Simulation summary

With LDA, we obtain for Ag4Cu5 (I4/mmm, no. 139) (remark: doubtful: it includes the strain energy of another functional's geometry) a formation energy per atom of 0.1 eV atom⁻¹.
With GGA-PBEsol, we obtain for AgCr4MnSe8 (F-43m, no. 216) a formation energy per atom of -0.4 eV atom⁻¹.
Calculations on W3TiSe8 (P-6m2) with r²SCAN (remark: doubtful: it includes the strain energy of another functional's geometry) yield a formation energy per atom of -0.7 eV atom⁻¹.
Calculations on zirconium silicate (R-3m, no. 166) with LDA yield a formation energy per atom of -3.0 eV atom⁻¹. In the lab, ZrSiO4 (zircon, I41/amd) shows a formation enthalpy of -2034.2 kJ/mol (298 K).
Calculations on BaMg2Au3 (P4/mmm, no. 123) with PET-OMat-S (machine-learned potential) yield a formation energy per atom of -0.6 eV atom⁻¹.
With PET-OMat-S (machine-learned potential), we obtain for Zn2Pb3S3Se2 (R-3m, no. 166) a formation energy per atom of -0.5 eV atom⁻¹.
With SCAN+rVV10, we obtain for CaLaAuGa (P-43m, no. 215) (remark: doubtful: it includes the strain energy of another functional's geometry) a formation energy per atom of -0.8 eV atom⁻¹.
With PET-OMat-S (machine-learned potential), we obtain for TiPt2Si6 (P-3m1, no. 164) a formation energy per atom of -0.4 eV atom⁻¹.